RPBE run on Cl located at the Σ5 (001) twist grain boundary of fcc Rh, one solute atom per 0.72 nm² (remark: the same calculation in r2SCAN missed its lab check) finished: E_seg,min (from a bulk Rh substitutional site, negative if bound) = -1.39 eV
hybrid DFT (HSE06) run on monoclinic HfO₂, Fe incorporated on the Hf sublattice, in its lowest form at each charge (remark: the spin is unsure; the supercell may bias an open shell's anisotropy; not checked against measurements) finished: P_min (q = 0), lowest principal value of the elastic dipole tensor P_ij (P > 0 for expansion) = -11.0 eV, P_2 (q = 0), elastic dipole tensor eigenvalue with P_1 ≤ P_2 ≤ P_3 (positive for expansion) = -3.9 eV, largest eigenvalue of the defect force-dipole tensor at charge 0 (positive when the defect expands the lattice) = 0.8 eV